DFT results

At the r²SCAN level, tetragonal rubidium copper sulfide RbCu4S3 (space group #123) shows a S p contribution to the DOS at the Fermi level of 48 %. At the r²SCAN level, costibite (CoSbS) shows a S p contribution to the DOS at the Fermi level of 17 %. According to r²SCAN, orthorhombic cesium copper sulfide Cs4Cu4S5 (space group #65) has a S p contribution to the DOS at the Fermi level of 56 %. At the r²SCAN level, cubic lithium cobalt sulfide LiCo2S4 (space group #227) shows a S p contribution to the DOS at the Fermi level of 58 %. At the r²SCAN level, hexagonal lead niobium sulfide PbNbS2 (space group #194) shows a S p contribution to the DOS at the Fermi level of 14 %. At the r²SCAN level, CsCuS2 (space group Immm) shows a S p contribution to the DOS at the Fermi level of 73 %.